Computed values

W3Pb [Pm-3n] by GGA-PBEsol (remark: doubtful: two programs disagree under PBEsol) -> extinction coefficient at 589 nm 3.003
IrCoSi (iridium cobalt silicide) [P4/nmm, tetragonal] by GGA-PBEsol (remark: doubtful: two programs disagree under PBEsol) -> extinction coefficient at 589 nm 2.630
TaNbPd [P4/mbm], 1 + 1 superlattice by r²SCAN (remark: doubtful) -> extinction coefficient at 589 nm 3.973
Cr$_{2}$CN [P$\bar{6}$m2, hexagonal], 1/1 SL by r²SCAN (remark: doubtful: two programs disagree under PBEsol) -> extinction coefficient at 589 nm 4.283
VNiGe (vanadium nickel germanide) [P$\bar{6}$m2, hexagonal] by GGA-PBEsol (remark: doubtful: two programs disagree under PBEsol) -> extinction coefficient at 589 nm 2.311
Nb-Pd compound Nb$_{2}$Pd [I4/mcm, tetragonal] by r²SCAN (remark: doubtful: two programs disagree under PBEsol) -> extinction coefficient at 589 nm 4.213
Ta-Ga compound Ta$_{3}$Ga [Cmcm, orthorhombic] by GGA-PBEsol (remark: doubtful: two programs disagree under PBEsol) -> extinction coefficient at 589 nm 3.120, extinction coefficient at 193 nm 2.421
BaSrCd$_{2}$Bi$_{2}$H$_{2}$ [P2$_{1}$/m, monoclinic], 2/2 SL by GGA-PBEsol (remark: doubtful) -> extinction coefficient at 589 nm 1.829